the (11-20) Mg2Cd2S3Te surface in P3m1 (t_film = 10.5 Å) was studied in DFT (LDA), where its electron affinity (EA) equals 3.94 eV.

Within DFT-PBEsol, the (100) LaZnPO surface in P4/nmm (t_film = 10.0 Å) is found to have an electron affinity (EA) of 3.02 eV.

the (11-20) LiBa2AgP2 surface in P-6m2 (t_film = 4.4 Å) was studied in r²SCAN+D3(BJ)-ATM+SOC, where its electron affinity (EA) equals 1.76 eV.

the (001) NaAlSe2 surface in C2/m (t_film = 5.6 Å) was studied in DFT-r2SCAN, where its electron affinity (EA) equals 3.57 eV.

Within DFT-r2SCAN, the (010) surface of Ca6S5 in C2/m (11.9 Å film) is found to have an electron affinity (EA) of 2.23 eV.

The (100) surface of ZnTa2O6 in P42/mnm (7.1 Å film) was studied in vdW-DF3-opt2, where its electron affinity (EA) equals 4.36 eV.

Within r²SCAN+rVV10, the (001) TiMnO4 surface in P2/c (t_film = 7.3 Å) (remark: not the ground state) is found to have an electron affinity (EA) of 6.01 eV.

the (110) KTiPSe5 surface in C2/m (t_film = 13.5 Å) was studied in DFT-HSE06, where its electron affinity (EA) equals 4.32 eV.